[r²SCAN + T-matrix and Boltzmann transport] 3C-SiC, point defect Cr_C, charge +2, 2 unpaired electrons, Cr relaxed off the site, like an interstitial beside a vacancy, no free-carrier scattering, 1e20 defects/cm³ (remark: this method missed its lab check on dopants that give free carriers; the defect's scattering is probably a little low; leaves out scattering by the defect's spin or reorientation; may not be converged in the phonon mesh; rough, as a distortion around the defect is nearly unstable; the force constants are rough): phonon thermal conductivity at 300 K with defect-induced force-constant changes but no mass difference = 158 W/m-K
[PBEsol (partly with r²SCAN force constants) + T-matrix and Boltzmann transport] ZnInGaO4 (R3m), Ir on Zn's site, ordered model, charge +3, no free-carrier scattering, 1e20 defects/cm³, averaged over directions (remark: the same calculation in r2SCAN missed its lab check on dopants that give free carriers; the defect's scattering is probably a little low; the real, disordered material conducts heat much less well): phonon thermal conductivity at 300 K with defect-induced force-constant changes but no mass difference = 16.6 W/m-K
[r²SCAN + T-matrix and Boltzmann transport] β-Ga₂O₃ (C2/m), point defect Fe_Ga, octahedral Ga site, charge +1, 2 unpaired electrons, no free-carrier scattering, averaged over directions (remark: this method missed its lab check on dopants that give free carriers; the defect's scattering is probably a little low; leaves out scattering by the defect's spin or reorientation; the change in the bonds probably reaches beyond the atoms calculated): lattice thermal conductivity at 300 K for a defect concentration of 1 × 10¹⁷ cm⁻³ = 18.7 W/m-K, kL (300 K, defect conc. 1e18 cm⁻³) = 18.7 W/m-K, lattice thermal conductivity κl (300 K, 1e19 defects/cm³) = 18.6 W/m-K, κL at 300 K with 1 × 10²⁰ defects/cm³ = 17.7 W/m-K, lattice thermal conductivity (LTC) with 1 × 10^21 defects/cm^3 at T = 300 K = 13.4 W/m-K